## tellurium in a 4-micron silicon layer with a doping density of 6×10^14 cm^-3
VASP (PBE, one k-point) results
first defect level relative to the VBM: 0.506 eV
trap depth E_c − E_t of the last level: 0.382 eV
log₁₀ of the dark current density J_dark: -16.5 A/cm²